First-principles data

## aluminum carbide Al6C5 (C2/m)
PBEsol+SOC results
calculated band gap: 0.00 eV

## strontiofluorite (strontium fluoride), +1.2% biaxial strain in the (110) plane
HSE06@PBE results
calculated band gap: 9.00 eV

## gallium aluminum phosphide Ga2AlP3 (P3m1), -2.4% uniaxial strain along [1-100]
GW (G0W0 from PBE) results
calculated band gap: 1.88 eV

## hexagonal La2O3 (P-3m1)
GW (G0W0 from PBE) results
calculated band gap: 5.45 eV
measured: band gap 5.8 eV (hexagonal)

## ordered Ge0.25Sn0.75O, nanosheet
r2SCAN+D3(BJ) results
calculated band gap: 2.75 eV

## TlI, sheet
PBE results
calculated band gap: 2.73 eV

## Na-Gd-Ga compound NaGdGa6 (P4/mmm)
LDA results
calculated band gap: 0.00 eV

## ordered W0.5Mo0.5S1.5Te0.5 (P3m1), -1.5% biaxial strain in the (0001) plane
HSE06 results
calculated band gap: 0.91 eV

## CaHF (calcium hydride fluoride) (F-43m)
r²SCAN results
calculated band gap: 5.15 eV

## BaCaHfZrO6 (I-4)
PBE0@PBE results
calculated band gap: 6.42 eV

## Al3N2P (P3m1), on the lattice of Ga3N2P
PBE results
calculated band gap: 0.00 eV

## MoTe2, sheet, -0.8% uniaxial strain in its plane, at right angles to a shortest lattice vector
LDA results
calculated band gap: 1.19 eV

## Nb-Ta-Pt-Al compound Nb3Ta3PtAl (R3), +2.25% biaxial strain in the (0001) plane
r²SCAN results
calculated band gap: 0.00 eV

## titanium tin sulfide TiSnS4 (P-3m1), +2.4% biaxial strain in the (0001) plane
TPSS results
calculated band gap: 0.27 eV

## LaScAl2O6 (R32)
GW (G0W0 from PBE) results
calculated band gap: 5.98 eV

## Cd4Se3Te (Cm)
HSEsol results
calculated band gap: 1.29 eV

## LaZr3Si4 (Pm), -1.5% biaxial strain in the (001) plane
r²SCAN results
calculated band gap: 0.00 eV

## SiO2 (silicon dioxide) (Cmce), +1.5% uniaxial strain along [010], other dimensions held
HSE06@PBE results
calculated band gap: 7.17 eV
measured: unstrained SiO2 (phase not stated): band gap 9.0 eV (indirect)

## Cu3N (cuprous nitride) (Pm-3m)
AM05 results
calculated band gap: 0.24 eV
measured: optical gap 1.92 eV (anti-ReO3, UV-vis absorption)

## ordered In0.375Al0.625Sb (Cm), +3% biaxial strain in the (010) plane
PBEsol results
calculated band gap: 0.17 eV

## HfZr2TiO8 (C222), +3.6% biaxial strain in the (001) plane
HSEsol results
calculated band gap: 4.55 eV

## ordered BaZr0.5Hf0.5O3 (Fm-3m)
PBE0@PBE results
calculated band gap: 5.88 eV

## ordered Cd0.8Hg0.2Se (Cm)
HSE06@PBE results
calculated band gap: 1.02 eV

## orthorhombic magnesium silicon nitride (Pna21), -1.2% uniaxial strain along [010]
HSE03 results
calculated band gap: 5.31 eV
measured: unstrained MgSiN2 (Pna21): band gap 5.6 eV (X-ray emission and absorption)